According to DFT-r2SCAN, B2 Na2 O6 Sn1 (R-3, #148) has a G of 51 GPa and a Young's modulus E of 129 GPa. At the DFT-HSE06 level, Al2 Ga4 O9 (C2/m, #12) (temperature: 300) shows a maximum directional lattice thermal conductivity κ_lat at room temperature (BTE with HSE06 force constants) of 16.64 W/m·K, a mean lattice contribution to the thermal conductivity at room temperature with all elements monoisotopic (Boltzmann equation, HSE06) of 15.16 W/m·K, a fractional four-phonon scattering rate Γ4/Γ_tot of heat-carrying phonons at room temperature from the HSE06 Boltzmann transport equation (BTE) of 3.5 %, a MFP below which phonons contribute 50% of κ_lat at room temperature (HSE06, BTE) of 101.4 nm, a lattice thermal conductivity κa at room temperature (Boltzmann transport, HSE06 hybrid functional) of 13.19 W/m·K and a κL along b at room temperature (BTE, HSE06) of 16.64 W/m·K. According to r²SCAN, with independent particles, Ag4 Bi1 Mg5 (P4/mmm, #123) has a film k at 193 nm of 1.54 and a film refractive index at 193 nm of 0.64. At the r²SCAN+rVV10 level, Tm5Pt2 (C2/c) shows a bulk modulus of 74 GPa. According to DFT-r2SCAN, Al2 O7 Si2 (C2/c, #15) has a magnetic moment of 0.00 μB/atom. According to DFT-r2SCAN, Al1 Cu1 Mg2 Se4 (I-42m, #121) has a lattice thermal conductivity along the most conductive direction at room temperature (BTE, r2SCAN) of 5.64 W/m·K and an increase in κL from natural abundance to isotopically pure at room temperature in r2SCAN of 1.88 %. At the DFT-HSE06 level, monoclinic CoSb2 shows a computed electronic band gap of 0.00 eV. When CoSb2 (P21/c) is measured, the band gap is 0.17 eV (thermal gap). According to r²SCAN+D4, BiSc3Te2 (Immm) has a formation energy per atom of -1.16 eV atom⁻¹. According to HSE06+D3, I2 O5 Ra3 Sc2 (I4/mmm, #139) has a formation energy per atom of -2.99 eV atom⁻¹. At the DFT-r2SCAN level, SrScSi4N7 (P63mc) shows a formation energy per atom of -1.51 eV atom⁻¹. At the DFT-r2SCAN level, Ag1 Ga6 Zn6(011) (Immm, #71) (remark: perhaps lowered by a distortion) shows a surface energy of 0.44 J/m^2. At the G0W0 from r²SCAN level, Hf1 N4 Y3 (Cmmm, #65) shows a G0W0 electron lifetime at 2 eV of 6.8 fs, an electron IMFP at 2 eV (G0W0) of 5.4 nm and an electron IMFP at 5 eV (G0W0) of 1.3 nm.